Simulation summary

Q: What does RPBE give for the asymmetric tilt GB with tilt axis [110], misorientation angle 12.7° and boundary planes (-6 6 7) and (-7 7 5) in CsCl-type NiAl (remark: not checked against measurements)?
A: The grain boundary energy is 0.96 J/m².

Task: estimate the DD-PBE0 on HSE06 geometries result for N_i-Ga_Al in wurtzite AlN (space group P63mc, no. 186) (charge +1, spin 1, about Cs symmetry, nucleus: N with 1 N at 1.27 Å and 2 Al at 1.88 Å, part of the defect, 1.27 Å from the atom with the most spin).
Answer: isotropic ¹⁴N hyperfine coupling a 9.42 MHz, axial ¹⁴N hyperfine coupling b (A∥ = a + 2b) 12.1 MHz, quadrupole coupling eQVzz/h of ¹⁴N -1.45 MHz and net spin on the atom (in its Voronoi cell) 0.780 electrons

Q: What does r2SCAN give for the recoil ejection of H from the surface of rearranged form of amorphous HfO2 with F, then modified (added HF: 0.8 per nm²) (hydrogen at a depth of 2.64 Å from the slab's highest atom, attached through 1 H–O bond, recoiling perpendicularly outward, 0 K, 1.19 nm² cell) (remark: not checked against measurements; a learned potential made the glass)?
A: The frozen-atom removal energy (to take neutral H far away with every atom frozen) is 5.47 eV.

Task: estimate the HSE06 result for a V_O with two trapped H atoms in a-InGaZnO4 quenched at 3 K/ps (remark: a learned potential made the glass; not checked against measurements; in r2SCAN it would probably ionise first at some sites).
Answer: standard deviation over sites of the lowest single-hop barrier (charge 0, from two H on metals to H2) 0.29 eV

Task: estimate the rev-vdW-DF2//r2SCAN+rVV10 result for the reaction GeH4(g) → GeH3* + H* (dissociative adsorption) at the two atoms of one dimer (bare As and bare As) on clean GaAs(001)-c(4×4)β surface (at the center dimer of a dimer block, 1.28 nm² supercell) (remark: not checked against measurements).
Answer: adsorption energy before reaction (negative if bound) -0.22 eV

Task: estimate the DD-PBE0 on HSE06 geometries result for V_Ga-Si_Ga in 3C-GaP (charge 0, spin 1, about Cs symmetry, nucleus: Ga with 4 P at 2.35 to 2.38 Å, 2.35 Å from the atom with the most spin, mean of 2 alike).
Answer: net spin on the atom (in its Voronoi cell) 0.012 electrons

Q: What does HSE06 give for Y_Al-Ga_Al in alpha-Al2O3 (space group R-3c, no. 167) (charge -1, spin 1/2, about C1 symmetry, nucleus: O with 3 Al at 1.83 to 1.97 Å and 1 Ga at 1.88 Å, 1.88 Å from the atom with the most spin) (remark: this charge is never the stable one)?
A: The isotropic ¹⁷O hyperfine coupling a is -59.2 MHz, the axial ¹⁷O hyperfine coupling b (A∥ = a + 2b) is -5.82 MHz, the quadrupole coupling eQVzz/h of ¹⁷O is 2.39 MHz, the field-gradient asymmetry η is 0.48, the net spin on the atom (in its Voronoi cell) is 0.035 electrons and the net s spin on the atom (in its PAW sphere) is 0.006 electrons.

Task: estimate the r2SCAN on HSE06 geometries result for Ag on Si's site in 4H-SiC (space group P63mc) (4H polytype, charge -2, spin 1/2, on the hexagonal site of Si, about C1 symmetry, nucleus: Si with 4 C at 1.84 to 1.90 Å, 1.84 Å from the atom with the most spin) (remark: rough, as it's sensitive to the k-mesh; the isotropic part lacks core polarization).
Answer: isotropic ²⁹Si hyperfine coupling a 20.5 MHz and axial ²⁹Si hyperfine coupling b (A∥ = a + 2b) -0.66 MHz

Q: What does HSE06 ΔSCF on r2SCAN+rVV10 geometries give for a C atom (in C4H10AlO; bonded to 3 H and C; one of 2 alike) of the adsorbed product of the step O-H* + AlMe2(OiPr) → O-AlMe(OiPr)* + CH4 on a-SiO2 (4.1 OH/nm²) (adsorbate coverage of 0.69 per nm²) (remark: not checked against measurements; one small patch, and a learned potential made the glass; the surface is metastable, as it has a lower form; the product may have lower forms)?
A: The core-level C 1s binding-energy shift (relative to C bonded to 3 H and C in gaseous AlMe2(OiPr)) is -0.18 eV.

Q: What does PBEsol ΔSCF on r2SCAN+rVV10 geometries give for a C atom (in C2H6Al; bonded to 3 H and Al; C-Al 1.99 Å) of the adsorbed product of the step O-H* + AlMe3 → O-AlMe2* + CH4 on hydroxylated bixbyite Y2O3(111) surface with 3.1 bridging OH groups per nm² (adsorbate coverage of 0.52 per nm²) (remark: its lab check passed, but had no case like this; the product may have lower forms)?
A: The core-level C 1s binding energy (from the vacuum level of the adsorbate-free surface, calibrated to one measured line) is 287.58 eV.

Task: estimate the r2SCAN-D4/SMD//B3LYP-D4 with no outer waters result for the aqueous conversion of [Ru(NH3)4(H2O)2]⁴⁺ (octahedral, triplet) to [Ru(NH3)4(H2O)3]⁴⁺ (capped trigonal prismatic, singlet) (reaction balanced with liquid water) (remark: not checked against measurements).
Answer: standard Gibbs energy change at 25 °C 29.7 kJ/mol

Q: What does RPBE//r2SCAN+rVV10 give for the removal of one surface atom as Ag(g) on S-adsorbed Ag(111) (θ = 13.9 S/nm², initially adsorbate-free surface) (0.86 nm² surface cell) (remark: not checked against measurements; a rebuilt layer, which a real surface needn't reach; an upper bound)?
A: The removal energy (at the easiest site found, with any ligands taken from the surface) is 1.99 eV.

Q: What does ωB97X-D3(BJ) give for gaseous CoCp(CO)(CNMe)⁻ (doublet, anion of: carbonyl(cyclopentadienyl)(methyl isocyanide)cobalt)?
A: The Hirshfeld spin population on the carbonyl ligand is -0.15 and the Hirshfeld spin population on the methyl isocyanide ligand is -0.48.

Q: What does r2SCAN+rVV10 give for atomic silicon (one atom) on a freestanding monolayer h-BN nanosheet with a single B-site vacancy (remark: barely checked against measurements)?
A: The binding energy (at its deepest site, against the free atom, positive if bound) is 11.87 eV and the energy relative to an adatom on the pristine sheet (at its deepest site) is -11.12 eV.

Task: estimate the ωB97M-V/SMD//B3LYP-D4 result for the aqueous oxidation of the Si-P bond of SiH2(OH)-PH2 (a cluster model of phosphorus-doped silicon) by peracetic acid with HF (3 further explicit waters, etchant at 1 mol/L, its parts already together, a second alternative to the lowest path found, multistep oxidation) (remark: this method missed its lab check; the vibrations don't confirm a saddle).
Answer: Gibbs energy barrier at 25 °C (largest rise from the reactants or any minimum reached first) 98.9 kJ/mol

Task: estimate the HSE06 on r2SCAN geometries result for a Zn atom (bonded to 4 O; 3.37 Å from the defect) at interstitial H (charge -1; as a hydroxyl; nearest metals Zn at 2.5 Å, Zn at 2.6 Å, In at 2.8 Å, Ga at 3.0 Å and In at 3.2 Å) in amorphous mixed oxide of indium, gallium and zinc in the atomic proportions 2:1:3 (remark: such values missed their lab check; a learned potential made the glass; it may ionize in a larger cell; metals trap two of the electrons, and in HSE06 such forms are almost never as stable as charge +1; includes a lasting rearrangement of the glass).
Answer: quadrupole coupling C_Q of ⁶⁷Zn -24.4 MHz

Task: estimate the PBEsol result for Zn-Hf codoped zincblende Al0.75Sc0.25N with 8.33% and 8.33% of the cations replaced, respectively (unstressed, disorder represented by a single Al28Sc12Hf4Zn4N48 quasirandom cell) (remark: not checked against measurements).
Answer: lattice constant a 4.554 Å

Q: What does r2SCAN give for an O atom (bonded to 3 In and 1 Zn; 3.79 Å from the defect) at an O vacancy with one H 3.6 Å away (charge -1; as H on metal; the missing O was bonded to 2 In, 1 Ga and 1 Zn; the metals nearest to the vacant site are Zn at 1.8 Å, In at 1.8 Å, Zn at 2.5 Å, In at 2.7 Å and In at 3.5 Å) in amorphous mixed oxide of indium, gallium and zinc in the atomic proportions 4:1:1 (remark: such values missed their lab check; a learned potential made the glass; it may ionize in a larger cell; metals trap two of the electrons, and in HSE06 such forms are almost never as stable as charge +1; the sign means little, as η is near 1)?
A: The quadrupole coupling C_Q of ¹⁷O is 2.85 MHz and the field-gradient asymmetry η is 0.93.

Q: What does r2SCAN give for niobium diffusion via vacancies in TiSi (space group Pnma, no. 62) (Ti-site substitution plus Ti vacancy, b < c < a cell convention) (remark: this method missed its lab check)?
A: The activation energy of diffusion at a fixed vacancy concentration is 3.80 eV.

Q: What does r2SCAN+rVV10 give for hexafluoroacetylacetone (enol) adsorbed on Si(111), with one CH3 on each top Si atom (molecularly adsorbed at 0.87 per nm²)?
A: The net Bader charge on the adsorbate is -0.04 e and the vacuum level shift on adsorption is 0.08 eV.

Q: What does LC-ωPBE-D3(BJ)/SMD//B3LYP-D4 give for HF + TiF3(OSi(OH)3) → Si(OH)4 + TiF4 (in water) (undissociated solutes at 1 mol L⁻¹ in pure water, no explicit solvent molecules) (remark: checked against only a few measurements; the continuum hydrates HF too weakly)?
A: The Gibbs energy of reaction at 25 °C is -28.6 kJ/mol.

Task: estimate the r2SCAN result for a Ga atom (neighbours O at 1.83, 1.84 and 1.86 Å; H at 1.61 Å; nearest metal Ga at 3.06 Å; 1.61 Å from the defect) at an O vacancy holding two H (charge +2; as one H on metal and a hydroxyl; the missing O was bonded to 2 In and 2 Ga; nearest metals Ga at 1.8 Å, Ga at 1.9 Å, In at 2.7 Å, In at 3.2 Å and Ga at 3.5 Å) in amorphous In-Ga oxide (In:Ga = 2:1) (remark: not checked against measurements; a learned potential made the glass; includes a lasting rearrangement of the glass; without the cell's charged background, about 0.2 eV higher per unit of positive charge; with the core hole its sign may differ).
Answer: initial-state Ga 1s binding-energy shift (relative to its element's mean in the defect-free film) 0.70 eV and initial-state Ga 1s binding-energy shift (relative to the same atom without the defect) 0.20 eV

Task: estimate the r2SCAN result for a Zn atom (bonded to 4 O; 3.21 Å from the defect) at an O vacancy (charge 0; the missing O was bonded to 2 In and 1 Zn; nearest metals In at 1.9 Å, Zn at 2.3 Å, Zn at 2.6 Å, In at 2.7 Å and Zn at 3.2 Å) in amorphous mixed oxide of indium, gallium and zinc in the atomic proportions 2:1:2 (remark: not checked against measurements; a learned potential made the glass; it may ionize in a larger cell; with the core hole its sign may differ).
Answer: initial-state Zn 1s binding-energy shift (relative to its element's mean in the defect-free film) 0.16 eV and initial-state Zn 1s binding-energy shift (relative to the same atom without the defect) 0.01 eV

Task: estimate the ωB97M-V/SMD//B3LYP-D4 result for the aqueous reaction HBr + Al(OH)2(PH2)(H2O) → PH3 + AlBr(OH)2(H2O) (undissociated molecules at 1 mol/L in pure water, no explicit solvent) (remark: checked against only a few measurements).
Answer: Gibbs energy of reaction at 25 °C -131.5 kJ/mol and electronic energy of reaction -131.9 kJ/mol

Task: estimate the r2SCAN result for a Ga atom (bonded to 4 O at 1.79 to 1.89 Å) in In-Ga-O in the amorphous phase (In:Ga at. ratio 1:5) (defect-free quenched configuration #4) (remark: such values missed their lab check; a learned potential made the glass).
Answer: quadrupole coupling C_Q of ⁷¹Ga 19.0 MHz and field-gradient asymmetry η 0.52

Q: What does HISS give for a silicon dangling bond back-bonded to three O atoms with an Cl atom added, near the interface of SiO2 on silicon(001) (model 2) (2.6 Å from interface 1 on the amorphous SiO2 side) (remark: one site in one model; the site was built around H, so may be tight; a lower structure may be missing; not checked against measurements)?
A: The binding energy (positive if bound) relative to a free Cl atom (charge 0 before and after) is 4.63 eV, the binding energy (positive if bound) relative to a free Cl atom (Fermi level at mid-gap of Si) is 4.63 eV and the binding energy (positive if bound) relative to a free Cl atom (Fermi level at the CBM of Si) is 4.63 eV.

Q: What does HSE06 give for As on N's site next to interstitial F in wurtzite GaN (space group P63mc) (charge 0, spin 1/2, about Cs symmetry, nucleus: N with 4 Ga at 1.92 to 1.98 Å, 3.17 Å from the atom with the most spin) (remark: this charge is never the stable one)?
A: The isotropic ¹⁴N hyperfine coupling a is 16.2 MHz, the axial ¹⁴N hyperfine coupling b (A∥ = a + 2b) is 5.30 MHz, the quadrupole coupling eQVzz/h of ¹⁴N is 0.47 MHz, the field-gradient asymmetry η is 0.61, the net spin on the atom (in its Voronoi cell) is 0.101 electrons and the net s spin on the atom (in its PAW sphere) is 0.007 electrons.

Q: What does rev-vdW-DF2 give for the reaction MoCp(NO)* → Mo(Cp)* + NO* on Mo(111) (remark: this method puts whole depositions too far uphill)?
A: The reaction energy (each species adsorbed separately) is -0.72 eV.

Task: estimate the PBEsol on rescaled r2SCAN geometries result for an unsupported nanowire of diameter 1.65 nm with its axis along [100], made of NbAs (space group I41md, no. 109) (42 atoms/cell, cell formula Nb21As21) (remark: partly reconstructed from the ideal cut; its moments gain little, and may vanish with more k-points).
Answer: largest atomic magnetic moment 0.34 μB, lowest atomic magnetic moment (negative if opposed to the largest) -0.04 μB and net sum of the atomic magnetic moments (per 42-atom cell) 0.42 μB

Task: estimate the PBEsol result for Nb_3 on O-terminated TiN(111), O filling every site of the next N layer (most stable configuration found, no reaction with the surface) (remark: the same calculation in r2SCAN+rVV10 missed its lab check; rests on an intact structure that is metastable against reacting with the surface; the program warned about an electronic state; an idealized termination).
Answer: binding energy per atom against free atoms (positive if bound) 5.90 eV

Q: What does r2SCAN ΔSCF on r2SCAN+rVV10 geometries give for a Cl atom (bonded to Ti of the surface; one of 3 alike) of reacted InCl3 (split into In (on Si) and 3 × Cl (on Ti)) on clean C54 TiSi2(001) surface (adsorbate coverage of 0.64 per nm²) (remark: not checked against measurements; the thin slab distorts; the surface is metastable, as it has a lower form; other products may be lower)?
A: The core-level Cl 2p3/2 binding-energy shift (relative to Cl bonded to In in gaseous InCl3, after adding the adsorbate-free surface's work function) is -3.83 eV, the initial-state part of the Cl 2p3/2 shift (relative to Cl bonded to In in gaseous InCl3, after adding the adsorbate-free surface's work function) is -1.31 eV and the final-state (screening) part of the Cl 2p3/2 shift (relative to Cl bonded to In in gaseous InCl3, after adding the adsorbate-free surface's work function) is -2.52 eV.

Q: What does optB88-vdW//rev-vdW-DF2 give for the reaction CH3CHI* → CH2CHI* + H* on Pt(111) (remark: the same calculation in rev-vdW-DF2 missed its lab check)?
A: The activation barrier from the adsorbed reactant is 1.02 eV.